First-principles data

## 3C-SiC, Ge_{C}
r2SCAN results
Bader charge of the Ge atom in charge state +1: -1.84 e
Bader charge of the Ge atom in charge state 0: -2.17 e

## 3R-InSe, Ge_{Se}, on the 3a site with 3 In neighbours at a mean 2.65 Å
r2SCAN+rVV10 results
remark: this charge state isn't settled
Bader charge of the Ge atom in charge state 0: -0.27 e

## Ge on S's site in free-standing monolayer 1T-HfS2
HSE06 results
remark: such sites, shapes and spins missed their lab check
net Bader charge of Ge in the -2 charge state: -1.16 e

## tetragonal TiBaO₃ (P4mm), Ge_{Ba}
r2SCAN results
remark: the perfect host is probably unstable at 0 K
Bader charge of the Ge atom in charge state +2: 2.28 e
Bader charge of the Ge atom in charge state +1: 1.83 e
Bader charge of the Ge atom in charge state 0: 1.33 e

## GaP, Ge_{Ga}
r2SCAN results
Bader charge of the Ge atom in charge state +1: 0.78 e

## AlAs, Ge_{Al}
r2SCAN results
Bader charge of the Ge atom in charge state +1: 0.56 e

## HfSiO4 (I41/amd), Ge on Hf's site
r2SCAN results
Bader charge of the Ge atom in charge state 0: 2.53 e
Bader charge of the Ge atom in charge state -2: 1.48 e

## ZrO₂ (P4₂/nmc), Ge_{Zr}
r2SCAN results
remark: this charge state isn't settled
Bader charge of the Ge atom in charge state +4: 2.47 e
Bader charge of the Ge atom in charge state +2: 2.47 e